[ωB97M-V/SMD//B3LYP-D4] ScF2(H2O)-NHSc(OH)2(H2O) (ScN cluster model) + HF + H3O⁺ at TS1 of aqueous Sc-N bond cleavage, 3 further explicit waters, etchant at 1 mol/L, its parts already together, a path on which the metal first binds the new group; at this point: Sc-F forms: Wiberg bond index of the Sc–N bond to the leaving group = 0.49, central Sc atomic charge (IAO) = 1.50 e, IAO-derived partial atomic charge on the N being displaced = -1.00 e, forming-bond Sc–F Wiberg index = 0.07
[ωB97M-V/SMD//B3LYP-D4] TS1 structure on the aqueous-phase pathway for Sc–N scission of ScF2(H2O)-NHSc(OH)2(H2O) (a molecular model of ScN) by the HF2⁻ anion, 3 further explicit waters, etchant at 1 mol/L, a path on which the metal first binds the new group; at this point: Sc-F forms: Wiberg bond index of the Sc–N bond to the leaving group = 0.45, central Sc atomic charge (IAO) = 1.47 e, IAO-derived partial atomic charge on the N being displaced = -1.03 e, forming-bond Sc–F Wiberg index = 0.10